DFT results

formula, space group, case, theory, remark, result
"a Si dangling bond (backed by one Ge, one O and one Si) near the interface of HfO2/SiO2 on Si0.5Ge0.5(001) strained to Si", -, "0.4 Å into the Si0.5Ge0.5 from interface 4, the lower (001) face of Si0.5Ge0.5 against SiO2, total charge 0, reaction: Si• + H2 → Si-H + H", LC-ωPBE + transition-state theory with a kT/h prefactor, "one path at one site in one model; the released atom ends up bonded, not free; the same calculation in HSE06 missed its lab check", log10 of the zero-point-corrected forward rate per second (at 125 °C) 2.4; log10 of the zero-point-corrected forward rate per second (at 400 °C) 6.9
"In-Ga-Zn oxide (amorphous, 4:1:1 metal atomic ratio)", -, "In atom (neighbours O at 2.08, 2.12, 2.18, 2.20, 2.23 and 2.37 Å; nearest metal Zn at 3.15 Å; 2.9 Å from the defect) at interstitial H (charge +1; as a hydroxyl; nearest metals In at 2.4 Å, In at 2.8 Å, In at 2.8 Å, In at 2.9 Å and Ga at 3.0 Å)", LAK ΔSCF on r²SCAN geometries, "not checked against measurements; a learned potential made the glass; without the cell's charged background, about 0.2 eV higher per unit of positive charge", core-level In 3d binding-energy shift (relative to its element's mean in the defect-free film) -0.13 eV
(0001) surface of β-Si₃N₄ with 6.0 OH and 6.0 NH groups per square nanometre, -, "bis(cyclopentadienyl)dihydridomolybdenum adsorbed, 1.50 nm² supercell", HSE06-D3(BJ)//r²SCAN+rVV10, not checked against measurements; the slab has a lower form, molecular adsorption energy (negative if bound) -0.93 eV
SiO₂ on (001) silicon (model 2), -, "O atom (bonded to 2 Si at 1.62 to 1.63 Å with an angle of 149°; 3.3 Å from the defect's centre; 0.6 Å into the amorphous SiO2 from the interface) at a Si dangling bond (backed by three Si, a centre of the Pb family) (charge 0; spin moment 1 μB; 1.1 Å into the Si from the interface) in a stack", PBEsol ΔSCF on HSE06 geometries, atoms' shifts narrowly missed their lab check; one small model of the interface, initial-state part of the O 1s shift (relative to the same atom without the defect) 0.01 eV; final-state (screening) part of the O 1s shift (relative to the same atom without the defect) -0.03 eV
amorphous InGaZnO₄ containing an H_i defect, -, "structure 4, 168 atoms per cell", HSE06 (relaxed in HSE06), "a learned potential made the glass; the activation energy is too high, to judge by measurements; the highest saddle's energy is only estimated", long-range migration barrier from the deepest site (charge +1) 1.50 eV
Mo(OH)* + H* -> Mo* + H₂O* on molybdenum(111), -, -, optB88-vdW//rev-vdW-DF2, this method puts whole depositions too far uphill, reaction energy (each species adsorbed separately) 1.43 eV
Ca + Mn system (two neutral atoms in free space), -, "lowest electronic state found, relative to the separated-atom limit", scalar-relativistic CCSD(T), not checked against measurements, interaction energy (1.2 Å apart) 28.78 eV; interaction energy (1.3 Å apart) 19.13 eV; interaction energy (1.4 Å apart) 13.08 eV; interaction energy (1.5 Å apart) 9.019 eV; interaction energy (1.6 Å apart) 6.509 eV
amorphous SiO2 with 4.1 OH per nm², -, "(1-ethyl-1,4-cyclohexadiene)(ethylbenzene)ruthenium adsorbed on a full inhibitor layer of bis(dimethylamino)dimethylsilane (bound by SiMe2(NMe2)2 + H* → SiC4H12N* + C2H7N; 2.1 per nm²), 1.45 nm² cell, gas at 10 Pa", transition-state theory on HSE06-D3(BJ)//r²SCAN+rVV10, not checked against measurements; one patch of a glass that a learned potential made; the slab has a lower form; with estimated vibrations, "log10 of the equilibrium fractional coverage by the intact molecule, ignoring reactions (250 °C) -7.1"
cuprite (Cu₂O), -, "v_O–Cl_O complex, charge -1, atom: O with 4 Cu at 1.82 to 1.90 Å, 4.2 Å from the defect", r²SCAN ΔSCF, such values missed their lab check, core-level O 1s binding-energy shift (relative to the perfect crystal) -1.06 eV; initial-state part of the O 1s shift (relative to the perfect crystal) -0.80 eV; final-state (screening) part of the O 1s shift (relative to the perfect crystal) -0.26 eV
"hydroxylated bixbyite In2O3(111), with 3.4 bridging OH per nm², after replacing 3.4 OH per nm² by Cl", -, 1.78 nm² cell, r²SCAN+rVV10, -, mean Bader charge before the modification (surface In bonded to 1 Cl of the added atoms) 1.95 e; mean Bader charge after the modification (surface In bonded to 1 Cl of the added atoms) 1.93 e; mean length of the intact back bonds to O before the modification (surface In bonded to 1 Cl of the added atoms) 2.200 Å; mean length of the intact back bonds to O after the modification (surface In bonded to 1 Cl of the added atoms) 2.187 Å
bulk SnF4, I4/mmm, etch reaction SnF4(s) + 4 Hhfac(g) → Sn(hfac)4(g) + 4 HF(g), RPBE//r²SCAN+rVV10, only r2SCAN+rVV10 has a lab check's verdict, overall reaction energy per atom removed 1.86 eV
"4H-SiC(0001), with one H on each top Si atom, after adsorbing 6.1 HF per nm²", -, 0.98 nm² cell, r²SCAN+rVV10, "a rebuilt layer, which a real surface needn't reach; on the hexagonally stacked one of this polytype's two terraces; this method missed its lab check on level shifts", highest occupied level of the slab's upper half (relative to vacuum) -7.26 eV; lowest unoccupied level of the slab's upper half (relative to vacuum) -4.04 eV
surface-bound SiHBr on silicon-terminated NbSi₂(101̄2), -, -, optB88-vdW//rev-vdW-DF2, the same calculation in rev-vdW-DF2 missed its lab check, "formation energy (against SiH4(g), HBr(g) and H2(g)) -1.59 eV"
SrPdTl₂, "Cmcm, no. 63", "DFT-r2SCAN optimised structure, a0 < c0 < b0", PBEsol + Boltzmann transport with a constant relaxation time, the same calculation in r2SCAN missed its lab check on Hall coefficients for a constant mean free path; a component's sign depends on the scattering that is assumed, ordinary weak-field Hall coefficient at 295 K (negative if electron-like) (field along a) -1.27 ×10⁻¹⁰ m³/C; ordinary weak-field Hall coefficient at 295 K (negative if electron-like) (field along b) 1.14 ×10⁻¹⁰ m³/C; ordinary weak-field Hall coefficient at 295 K (negative if electron-like) (field along c) -0.325 ×10⁻¹⁰ m³/C; ordinary weak-field Hall coefficient at 295 K (negative if electron-like) (averaged over directions) -0.151 ×10⁻¹⁰ m³/C
h-BN, -, Fᵢ defect, r²SCAN+rVV10, -, "distance from the F atom to its nearest neighbour, B (charge 0) 1.55 Å"
periodic bulk crystal of GaF₃, R-3c, etch reaction GaF3(s) + HCOOH(g) → GaF2(HCOO)(g) + HF(g), r²SCAN+rVV10, -, overall reaction energy per atom removed 2.46 eV
Si(100)-(2×1) surface with every surface dimer terminated by one H per atom, -, "etch step (*Si)SiCl3 + Cl(g) → *Si• + SiCl4(g) (Cl• breaking the last Si-Si back bond; once the site has reacted with 2 HCl), 1.18 nm² surface cell", rev-vdW-DF2//r²SCAN+rVV10, r2SCAN+rVV10 missed its lab check on barriers; a barrierless path may exist; its electronic state is in doubt; semilocal DFT tends to lower or remove radicals' barriers; the saddle covers only a later part of the step, "activation barrier (from the start of the path) 0.15 eV; overall barrier (largest rise from any state to a later one, desorption included) 0.36 eV"
Al(CH₃)Cl₂* → Al(CH₃)Cl* + Cl* on Rh(111), -, -, rev-vdW-DF2, this method missed its lab check, activation barrier from the adsorbed reactant 0.07 eV; energy of the transition state relative to the gas-phase reactant -1.99 eV
reaction Al(CF₃)₂(g) + e⁻ → Al(CF₃)(g) + CF₃⁺(g) + 2e⁻, -, -, CCSD(T)//ωB97X-D3(BJ), not checked against measurements, thermochemical threshold energy at 0 K 10.60 eV
amorphous HfO2 with 6.7 OH per nm², -, "reaction O-[C3H9Si]* + Ru(EtCp)2 → O-Ru(EtCp)* + [C3H9Si]EtCp (Ru(EtCp)2 = bis(ethylcyclopentadienyl)ruthenium) at a full inhibitor layer of (dimethylamino)trimethylsilane (bound by SiMe3(NMe2) + H* → SiC3H9* + C2H7N; 2.5 per nm²), 1.19 nm² cell", rev-vdW-DF2//r²SCAN+rVV10, "not checked against measurements; from a constrained structure, not a true saddle; one patch of a glass that a learned potential made", transition-state energy (relative to the separated reactants) 4.20 eV; activation barrier (from the adsorbed state) 4.97 eV
"Si₃Ge:Bi (P-4m2, [Bi] = 2.5×10²⁰ cm⁻³, 2.08% of Ge sites)", -, "ordered alloy, periodic dopants in charge state q = 0, undoped lattice parameters from r2SCAN, w/o SOC", r2SCAN, the same calculation in HSE06 missed its lab check, optical effective mass along c (undoped host with as many electrons in rigid bands) 0.328 m_e; optical effective mass perpendicular to c (undoped host with as many electrons in rigid bands) 0.521 m_e
gas-phase dissociative ionization e⁻ + Sn(OMe) → Sn + OCH3⁺ (rearranged) + 2 e⁻, -, -, B2GP-PLYP-D3(BJ)//ωB97X-D3(BJ), not checked against measurements; an atom's spin-orbit lowering may be too small, thermochemical threshold energy at 0 K 10.37 eV
CH₄* on Si-terminated C54-TiSi₂(111), -, -, optB88-vdW//rev-vdW-DF2, the same calculation in rev-vdW-DF2 missed its lab check on binding energies, harmonic free energy of adsorption at 10 Pa (200 °C) 0.62 eV; harmonic free energy of adsorption at 10 Pa (300 °C) 0.77 eV; harmonic free energy of adsorption at 10 Pa (400 °C) 0.92 eV
amorphous hydrogenated silicon-rich nitride (SiN:H) with 13 atomic percent hydrogen (simulation cell Si₅₂N₅₆H₁₆), -, "reaction Si-N + HF → Si-F + H-N of one molecule with one Si-N bond, average of 3 typical bonds", PBE0-D3(BJ) on r²SCAN+rVV10 geometries, "barely checked against measurements; the glass is a bond-switching model; probably about 0.2 eV too low, to judge by coupled cluster on molecules; many such bonds gave no path; at some sites the attacked bond doesn't fully break; at some sites a higher saddle may lie on the way", transition-state energy (relative to the free gas and the empty glass) 0.99 eV; activation barrier (from the molecule's lowest state beside the bond) 1.32 eV
gas-phase dissociative ionization e⁻ + SiMe2(NHMe) → SiMe(NHMe) + CH3⁺ + 2 e⁻, -, -, B2GP-PLYP-D3(BJ)//ωB97X-D3(BJ), not checked against measurements, thermochemical threshold energy at 0 K 11.76 eV
F interstitial in amorphous In-Ga-Zn-O (In:Ga:Zn = 1:1:4), -, "fluoride site in the -1 state, F–cation distances 2.02 Å (Zn), 2.07 Å (Zn), 2.23 Å (In), EF at the CB edge, w.r.t. ½F₂", HSE06 (relaxed in HSE06), a learned potential made the glass; not checked against measurements; one site in one model, formation energy (charge -1) -3.18 eV
"thermal ALD of MoSi2 on Si-terminated tetragonal MoSi2(112) from Mo((CH3)3CN)2(N(CH3)2)2, then SiHCl3, then H2", -, "doses: 10 Pa for 2 s then 100 Pa for 10 s then 100 Pa for 10 s, with 5 s purges", a mean-field microkinetic model on r²SCAN+rVV10//rev-vdW-DF2 (worse than guessing on published processes), "this model missed its lab check; growth from the precursor alone may be false; the model has no sink for the precursor's carbon, so any that stays limits growth; some by-products' volatility is assumed; saturation is unsure, as dense layers rebuild the surface; no growth of MoSi2, with solid Si3N4 favoured; that may be false, as this functional puts deposition too far uphill; not yet steady", net Mo growth per cycle (200 °C) 0.011 atoms/nm²; net Si growth per cycle (200 °C) 0.00 atoms/nm²; net Mo growth per cycle (400 °C) 0.086 atoms/nm²; net Si growth per cycle (400 °C) 0.091 atoms/nm²
gaseous GeHF2, -, name: difluorogermyl radical, binary-encounter-Bethe (BEB) theory on Hartree-Fock orbitals with an ωB97M-V threshold, not checked against measurements, electron energy at the peak of the ionization cross section 97 eV
"In-Ga-Zn oxide (amorphous, 2:1:3 metal atomic ratio)", -, "Zn atom (bonded to 4 O at 1.94 to 2.01 Å), sample 2, generated by quenching, no defect introduced", HSE06 on r²SCAN geometries, "such values missed their lab check; a learned potential made the glass; the sign means little, as η is near 1", quadrupole coupling C_Q of ⁶⁷Zn -11.8 MHz
rutile cell of 8 TiO₂ formula units in which germanium replaces 1 of the titanium atoms, -, "coherent (110) epilayer on IrO₂ substrate, SG Cm, ideal rutile crystal axes (a ≤ b)", r²SCAN+rVV10, not checked against measurements; for one orientation of the dopants; undoped rutile TiO2 comes out much too soft; includes local shifts around the defects, mean polar displacement of Ti along a 0.005 Å; mean polar displacement of Ti along b 0.005 Å; mean polar displacement of Ti along c 0.146 Å
HfO₂ in the tetragonal P42/nmc phase with 6.25% lanthanum and 6.25% niobium substitution on the cation sublattice, -, "fully relaxed Hf₂₈La₂Nb₂O₆₄ supercell, one special quasi-random structure", PBEsol, "the same calculation in r2SCAN+rVV10 missed its lab check; the tetragonal cell is distorted, and is tetragonal only on average", mean static permittivity (at fixed strain) 38.6; lowest principal static permittivity (at fixed strain) 23.0; middle principal static permittivity (at fixed strain) 44.1; highest principal static permittivity (at fixed strain) 48.7
gaseous SnHI, -, name: hydridoiodotin, ωB97M-V//ωB97X-D3(BJ), "not checked against measurements; probably a little low, as the bonds to iodine come out too short", vertical electron affinity 1.41 eV; anion vertical detachment energy 1.62 eV